Calculated properties

Q: What does r²SCAN give for a Si dangling bond (backed by two O and one Si) near the interface of SiO2 on Si(001) (model 2) (0.9 Å into the amorphous SiO2 from interface 1) (remark: one site in one model; one charge is only metastable; a nearby site is lower; a lower state of another sort isn't counted; the same calculation in HSE06 missed its lab check)?
A: The energy of the 0/-1 charge transition level above the valence-band maximum of silicon is 1.05 eV.

Q: What does r²SCAN give for an O vacancy near the interface of HfO2/SiO2 on Si(110) (1.0 Å into the amorphous SiO2 from interface 2, the first interface of SiO2 with HfO2, at a site bonded to 2 Hf + 1 Si) (remark: one site in one model; one charge is only metastable; the same calculation in HSE06 missed its lab check)?
A: The energy of the +1/0 charge transition level above the valence-band maximum of silicon is -0.55 eV.

Q: What does HSE06 give for H_i close to the Si(001)–Si₃N₄ boundary (depth 0.2 Å in Si (interface 2), bonded to 1 N in charge state +1 and to 1 Si in charge state -1) (remark: one site in one model; one charge is only metastable; includes a wider rearrangement of the stack; its depth differs with its charge; this method missed its lab check)?
A: The energy of the +1/0 charge transition level above the valence-band maximum of silicon is 3.34 eV, the thermodynamic transition level (+1/0), energy below the conduction band minimum of Si is -2.22 eV, the E(+1/0) − E_V, with E_V of amorphous Si₃N₄ is 4.78 eV, the energy from the +1/0 transition level up to the amorphous Si₃N₄ CBM is -0.33 eV, the energy of the +1/-1 charge transition level above the valence-band maximum of silicon is 1.67 eV and the thermodynamic transition level (+1/-1), energy below the conduction band minimum of Si is -0.54 eV.

Task: estimate the HISS result for H_i close to the Si(001)–Si₄O₅N₂ boundary (2.4 Å on the Si side of interface 1, coordinated by 2 Si at charge +1 and by 1 Si at charge -1) (remark: one site in one model; a metastable level in HSE06; its depth differs with its charge; the same calculation in HSE06 missed its lab check).
Answer: energy of the +1/0 charge transition level above the valence-band maximum of silicon 1.25 eV and energy of the 0/-1 charge transition level above the valence-band maximum of silicon 0.98 eV